First-principles data

At the r2SCAN+rVV10 level, GeCl$_{4}$ on clean Co(0001) (coverage 1.19 per nm², reacted: split into Ge (on Co) and 4 × Cl (on Co), 4 Ge-Cl bonds opened) shows a Bader charge of the adsorbate, summed over its original atoms of -1.99 e, a change in work function on adsorption (ΔΦ) of -0.08 eV and an absolute Hirshfeld spin moment of the adsorbate of 0.03 μ_B.

According to r2SCAN+rVV10, SiH3 adsorbed on bare Rh(111) (coverage 1.01 per nm², reacted: split into SiH (on Rh) and 2 × H (on Rh), 2 Si-H bonds opened) has a Bader charge of the adsorbate, summed over its original atoms of 0.74 e, a change in work function on adsorption (ΔΦ) of -0.16 eV and an absolute Hirshfeld spin moment of the adsorbate of 0.00 μ_B.

At the r2SCAN+rVV10 level, H2O adsorbed on bare AlN(10-10) (coverage 1.08 per nm², reacted: split into OH (on Al) and H (on N), 1 O-H bond opened) shows a Bader charge of the adsorbate, summed over its original atoms of -0.50 e and a shift in the local vacuum level above the surface upon adsorption of 0.30 eV.

At the r2SCAN+rVV10 level, GeBr$_{4}$ on clean Cu(111) (coverage 1.14 per nm², reacted: split into GeBr2 (on Cu) and 2 × Br (on Cu), 2 Br-Ge bonds opened) shows a Bader charge of the adsorbate, summed over its original atoms of -1.25 e and a change in work function on adsorption (ΔΦ) of -0.10 eV.

According to r2SCAN+rVV10, Si2H6 adsorbed on Ir(111), with a quarter layer of O in fcc hollows (2×2) (coverage 0.98 per nm², reacted: split into SiOH (with O from the surface, on Ir), 4 × H (on Ir) and SiH (on Ir and O), 4 Si-H and 1 Si-Si bonds opened) (remark: some Bader basins are ill defined) has a Bader charge of the adsorbate, summed over its original atoms of 3.52 e.

At the r2SCAN+rVV10 level, SiH$_{2}$Cl$_{2}$ on clean Pt(111) (coverage 0.94 per nm², reacted: split into SiCl2 (on Pt) and 2 × H (on Pt), 2 Si-H bonds opened) shows a Bader charge of the adsorbate, summed over its original atoms of 0.96 e and a change in work function on adsorption (ΔΦ) of -0.14 eV.

According to r2SCAN+rVV10, F2 adsorbed on bare Ge(100), with buckled dimers (p(2×2)) (coverage 0.78 per nm², reacted: split into 2 × F (on Ge), 1 F-F bond opened) has a Bader charge of the adsorbate, summed over its original atoms of -1.43 e and a shift in the local vacuum level above the surface upon adsorption of 0.57 eV.

At the r2SCAN+rVV10 level, F$_{2}$ on clean Mo(110) (coverage 0.89 per nm², reacted: split into 2 × F (on Mo), 1 F-F bond opened) shows a Bader charge of the adsorbate, summed over its original atoms of -1.48 e and a change in work function on adsorption (ΔΦ) of 0.02 eV.